Simulation summary

crystal; symmetry; method; Drude plasma frequency [eV]; rms Fermi velocity ⟨v_F²⟩^(1/2) [×10⁵ m/s]; bulk resistivity × electron mean free path [×10⁻¹⁶ Ω m²]; minimum unscreened plasma frequency [eV]; largest intraband plasma frequency [eV]; ρλ product along the best axis [×10⁻¹⁶ Ω m²]
Nd₅Ge₃C; P6₃/mcm, no. 193; r²SCAN; 1.62; 1.61; 34.1; 0.94; 2.46; 15.2
CaAu₃Sb; P2₁/c, no. 14; r²SCAN; 3.34; 5.33; 25.3; 2.72; 3.94; 19.1
Na₅Au₃; I4/mcm, no. 140; r²SCAN; 3.91; 7.03; 24.0; 3.39; 4.78; 17.7
ScPd₆Ge; Amm2, no. 38; r²SCAN; 4.21; 5.17; 14.9; 3.92; 4.45; 13.0